Within CCSD(T)//PBE0-D3(BJ), the gas-phase reaction Al(N(CH3)2)2(EtCp) → AlH(N(CH3)2)(EtCp) + CH3NCH2 (remark: not checked against measurements) is found to have a reaction enthalpy at 298 K of 146.7 kJ/mol.

Within r2SCAN, Rh on Cu's site in θ-CuAl2 (space group I4/mcm) (remark: not checked against measurements) is found to have a relaxation volume of 3.3 Å³, a slope of the formation energy with tensile biaxial strain in the (001) plane of -26 meV/% and a slope of the formation energy with tensile strain under uniaxial stress along [100] of -8 meV/%.

the elementary step Al(CH3)Cl2* + * → AlCl2* + CH3* on Ru(0001) was studied in rev-vdW-DF2 (remark: this method puts whole depositions too far uphill; a bond is so stretched that an adsorbate may be little more than its pieces), where its reaction energy (each species adsorbed separately) equals 0.03 eV.

Within r²SCAN+rVV10, a shorted metal/Al0.67Sc0.33N/metal structure ((0001)-oriented wurtzite film, Ru(0001) electrodes) (single-domain film 6 cation planes thick, atomically sharp interfaces, less abundant cation ordered in zigzag chains, hexagonal close-packed ruthenium strained to match the film) (remark: not checked against measurements; the film is so thin that its interfaces distort its middle) is found to have an out-of-plane polarization in the film's middle as a share of the bulk's of 102 %.

Within r²SCAN-D4//ωB97X-D3(BJ), gaseous RuS3⁻ (doublet, anion of: ruthenium trisulfide) is found to have an electronic energy of the quartet relative to the doublet of 0.16 eV.

Within LAK + Boltzmann transport with a constant relaxation time, tetragonal La2Ni5C3 (space group P4/mbm, No. 127) (cell and coordinates from the r²SCAN meta-GGA) (remark: the same calculation in r2SCAN missed its lab check on Hall coefficients for a constant mean free path) is found to have an ordinary weak-field Hall coefficient at 295 K (negative if electron-like) (field along a) of 73.6 ×10⁻¹⁰ m³/C, an ordinary weak-field Hall coefficient at 295 K (negative if electron-like) (field along c) of 102 ×10⁻¹⁰ m³/C and an ordinary weak-field Hall coefficient at 295 K (negative if electron-like) (averaged over directions) of 83.0 ×10⁻¹⁰ m³/C.

Within PBE0-D3(BJ)//ωB97X-D3(BJ), the gas-phase dissociative electron attachment e⁻ + SeMe(iPr) → Se(iPr)⁻ + CH3 (remark: not checked against measurements) is found to have a thermochemical threshold energy at 0 K of 0.84 eV.

The reaction Si-N + H2O → Si-OH + H-N of one molecule with one Si-N bond in amorphous Si4O5N2 (at one 1.73 Å bond picked as typical, with the attacked Si bonded to 2 O and 2 N, and the leaving N to 3 Si at angles of 107° and 129° to the bond) was studied in r²SCAN+rVV10 (remark: a learned potential made the glass; other bonds change too), where its zero-point correction to the energy of the molecule beside the bond before it reacts (relative to the free gas and the empty glass) equals 0.13 eV.